At the RPBE//rev-vdW-DF2 level, the elementary step SiCl4(ads) → SiCl3(ads) + Cl(ads) on NiSi(111) terminated by both Ni and Si, at a 1-dimethylamino-2-propoxide precoverage of 1.9 nm⁻² (1.54 nm² cell, dmap: 1-dimethylamino-2-propoxide) (remark: the layer has a lower arrangement that the search missed; DFT didn't follow the whole path; the clean surface's cell may differ in width) shows a coverage-induced shift of the transition-state energy from its clean-surface value, both relative to the gas phase of 0.71 eV.
According to r²SCAN+rVV10//rev-vdW-DF2, Zn(C2H5)2* → Zn(C2H5)* + C2H5* on Ru(0001) precovered with 11.8 F atoms/nm² (surface cell area 1.02 nm²) (remark: the same calculation in rev-vdW-DF2 missed its lab check on clean surfaces' barriers; only an estimate, as no saddle converged; a reactant or product has no intact minimum; the clean surface's value is doubtful; it binds differently on the clean surface) has a coverage-induced shift of the transition-state energy from its clean-surface value, both relative to the gas phase of -0.69 eV.
At the rev-vdW-DF2 level, the surface reaction RhH(CO)4_ads → Rh(CO)4_ads + H_ads on Rh(111) with 7.9 × 10¹⁴ cm⁻² of preadsorbed O (surface cell area 1.01 nm²) (remark: this method missed its lab check on clean surfaces' barriers; the layer rearranges into a higher form than its reference, and a lower one may exist; the search may have missed a lower arrangement of the layer; the saddle is mainly another motion than the bond's breaking; it binds differently on the clean surface; the clean surface's value is doubtful) shows a coverage-induced shift of the transition-state energy from its clean-surface value, both relative to the gas phase of 2.14 eV.
At the RPBE//rev-vdW-DF2 level, HCOOH(ads) → COOH(ads) + H(ads) on acetylacetonate-covered Ir(111) (3.1 ligands/nm²) (1.61 nm² cell, acac: acetylacetonate) (remark: the layer has a lower arrangement that the search missed; counts from the reactant's rearranged layer; the top may be too high, as its layer is in a higher form than the reactant's; the search may have missed a lower arrangement of the layer; it binds differently on the clean surface; the clean surface's cell may differ in width) shows a coverage-induced shift of the transition-state energy from its clean-surface value, both relative to the gas phase of 1.10 eV.
At the r²SCAN+rVV10//rev-vdW-DF2 level, the reaction SiH3CH3* → SiH2CH3* + H* on Si-terminated CoSi2(111) precovered with 3.4 (EtCp) per nm² (1.49 nm² cell) (remark: the same calculation in rev-vdW-DF2 missed its lab check on clean surfaces' barriers; the layer has a lower arrangement that the search missed; the barrier may be too high, as the path starts above the reactants' lowest state; the clean surface's cell may differ in width; it binds differently on the clean surface) shows a coverage-induced shift of the transition-state energy from its clean-surface value, both relative to the gas phase of 1.15 eV.
At the rev-vdW-DF2 level, the reaction SiH2I2* → SiHI2* + H* on Si-terminated tetragonal MoSi2(112) precovered with 3.6 (Cp) per nm² (surface cell area 1.65 nm²) (remark: this method missed its lab check on clean surfaces' barriers; the layer rearranges into a higher form than its reference, and a lower one may exist; the search may have missed a lower arrangement of the layer; the barrier may be too low, as DFT didn't follow the whole path; the clean surface was searched harder than the layer; the clean surface's cell may differ in width) shows a coverage-induced shift of the transition-state energy from its clean-surface value, both relative to the gas phase of 1.31 eV.
At the rev-vdW-DF2 level, the reaction Mo(C6H6)(CO)3* → Mo(cyclo[CCHCHCHCHCH])(CO)3* + H* on Mo(110) precovered with 11.4 H per nm² (surface cell area 1.75 nm²) (remark: this method missed its lab check on clean surfaces' barriers; the barrier may be too high, as the path starts above the reactants' lowest state; it binds differently on the clean surface) shows a coverage-induced shift of the transition-state energy from its clean-surface value, both relative to the gas phase of 1.98 eV.
According to optB88-vdW//rev-vdW-DF2, Ni(CO)4(ads) → Ni(CO)3(ads) + CO(ads) on NiSi2(111) (Si termination, Ni precoverage 15.6 nm⁻²) (surface cell area 1.15 nm²) (remark: the same calculation in rev-vdW-DF2 missed its lab check on clean surfaces' barriers; the saddle is mainly another motion than the bond's breaking; it binds differently on the clean surface) has a coverage-induced shift of the transition-state energy from its clean-surface value, both relative to the gas phase of -1.05 eV.
According to rev-vdW-DF2, the reaction SiN(CH3)2* → N(CH3)2* + Si* on Ru/Si-terminated CsCl-type RuSi(110) precovered with 6.2 C per nm² (surface cell area 0.97 nm²) (remark: this method missed its lab check on clean surfaces' barriers; the saddle has no imaginary mode on a rigid slab; the surface itself rearranges; the layer rearranges into a higher form than its reference, and a lower one may exist; may include a further rebuilding of the surface; the barrier may be too low, as DFT didn't follow the whole path; the saddle is mainly another motion than the bond's breaking) has a coverage-induced shift of the transition-state energy from its clean-surface value, both relative to the gas phase of 0.42 eV.
According to r²SCAN+rVV10//rev-vdW-DF2, the reaction Si3H8* → SiH3SiH2* + SiH3* on Si-terminated TaSi2(10-12) precovered with 11.8 Si per nm² (1.53 nm² cell) (remark: the same calculation in rev-vdW-DF2 missed its lab check on clean surfaces' barriers; it binds differently on the clean surface; the clean surface's value is doubtful) has a coverage-induced shift of the transition-state energy from its clean-surface value, both relative to the gas phase of 1.77 eV.
At the r²SCAN+rVV10//rev-vdW-DF2 level, the reaction ScCp2Cl* → Sc(cyclo[CCHCHCHCH])CpCl* + H* on Al/Sc-terminated Al3Sc(111) precovered with 6.9 CH3 per nm² (2.03 nm² cell) (remark: the same calculation in rev-vdW-DF2 missed its lab check on clean surfaces' barriers; the barrier may be far too high, as the path may not begin at the reactant's lowest pose; the surface itself rearranges; the layer rearranges into a higher form than its reference, and a lower one may exist; it binds differently on the clean surface) shows a coverage-induced shift of the transition-state energy from its clean-surface value, both relative to the gas phase of 1.90 eV.
At the rev-vdW-DF2 level, Si3H8(ads) → SiH3SiH2(ads) + SiH3(ads) on NbSi2(10-12) (Si termination, Nb precoverage 16.9 nm⁻²) (surface cell area 1.53 nm²) (remark: this method missed its lab check on clean surfaces' barriers; the surface itself rearranges; the layer rearranges into a lower form than its reference; the layer is metastable; only an estimate, as no saddle converged; a reactant or product has no intact minimum; the clean surface's value is doubtful) shows a coverage-induced shift of the transition-state energy from its clean-surface value, both relative to the gas phase of -0.92 eV.